AuCuMnCr in I-4m2, tetragonal | r²SCAN | magnetic moment: 0.04 Bohr magnetons per atom